DFT results

Zr2PdSi2 (C2/m)
functional: SOGGA
average DOS within approximately ±0.2 eV of the Fermi level: 0.440 states/eV per atom

Y2FePt3Si4 (P-4m2, No. 115)
functional: DFT-LDA
average DOS within approximately ±0.2 eV of the Fermi level: 0.438 states/eV per atom